Simulation summary

r²SCAN+rVV10 gives NaZnSb₂(001) surface (#59) a γ_surf of 0.41 J/m^2.
r2SCAN meta-GGA gives the (101) surface of BaRu2Ge2 (Fddd) a γ_surf of 1.20 J/m^2.
r2SCAN meta-GGA predicts that Ti₄V₃(0001) surface (#166) has a γ_surf of 2.05 J/m^2.
r²SCAN+rVV10 predicts that the (3-2-12) surface of TlSbF6 (R-3) has a γ_surf of 0.26 J/m^2.
r²SCAN+rVV10 gives CaZnSe₂(111) surface (#31) a γ_surf of 0.58 J/m^2.
r2SCAN meta-GGA gives La₂MoO₆(112) surface (#142) a γ_surf of 0.70 J/m^2.
r2SCAN meta-GGA predicts that the (0001) surface of RuRh4 (R-3m) has a γ_surf of 2.17 J/m^2.
r2SCAN meta-GGA gives TiP-type HfAs(101̄0) surface a γ_surf of 1.20 J/m^2.
r2SCAN meta-GGA gives Dy₂Ni₂Cd₃(111) surface (#65) (no spin) a γ_surf of 0.94 J/m^2.
r2SCAN meta-GGA predicts that Ag₂Au₂In(112) surface (#15) has a γ_surf of 0.75 J/m^2.
DFT (PBEsol) predicts that HgBi₂(011̄2) surface (#164) (remark: perhaps lowered by a distortion) has a γ_surf of 0.35 J/m^2.
r2SCAN meta-GGA gives ordered Mg₀.₇₅Zn₀.₂₅Se(110) surface (#215) a γ_surf of 0.51 J/m^2.